{"formula": "Ruddlesden-Popper SrLa2Al2O7", "sg": "I4/mmm", "xc": "r2SCAN", "formation energy from the elements [eV atom⁻¹]": -3.52}
{"formula": "Hf2Nb3Ge4", "sg": "Pnma", "xc": "r2SCAN", "average volume per atom [Å3/atom]": 17.3}
{"formula": "tetragonal BaLaY2In4", "sg": "P4/mmm", "case": "(001) surface", "xc": "PBE", "WF [eV]": 1.90}
{"formula": "tetragonal Nd4CdS5F4", "sg": "P4/nmm", "xc": "r2SCANh", "formation energy from the elements [eV atom⁻¹]": -3.03}
{"formula": "hexagonal PtNbS2", "sg": "P-6m2", "xc": "PBE", "calculated density [g/cm³]": 8.31, "energy relative to competing phases [meV/atom]": 131, "atomisation energy per atom [eV atom⁻¹]": 5.41, "electronic DOS g(E_F) [per eV per atom]": 0.37}
{"formula": "Heusler Co2MnSi", "measured": "band gap = 0 eV (full-Heusler, metallic, no gap)", "xc": "r2SCAN", "calculated electronic band gap [eV]": 0.00}
{"formula": "Cu: the Cu(111) surface with 1 F and 2 S added, structure 967d62", "xc": "PBEsol", "total energy change from the initial state [eV]": -0.16}
{"formula": "10^17 cm⁻³ Zn-doped GaAs from growth at 700 °C and anion share 0.4", "xc": "HSE (33% exact exchange) with PBEsol spin-orbit shift", "acceptor binding energy [eV]": 0.0236}
{"formula": "rhombohedral Ga2PTe", "sg": "R3m", "xc": "r2SCAN+rVV10", "calculated density [g/cm³]": 4.91, "energy relative to competing phases [meV/atom]": 57, "atomisation energy per atom [eV atom⁻¹]": 3.43}
{"formula": "trigonal LaCuZnAs2", "sg": "P3m1", "xc": "r2SCAN", "modulus of elasticity in shear [GPa]": 20.5, "modulus of elasticity [GPa]": 56.6}
{"formula": "monoclinic Fe3AsP2", "sg": "P2_1/c", "xc": "r2SCAN", "net magnetization [μB per atom]": 0.00}
{"formula": "V3Zn2Al7", "sg": "P4/mmm", "xc": "r2SCAN", "calculated electronic band gap [eV]": 0.00}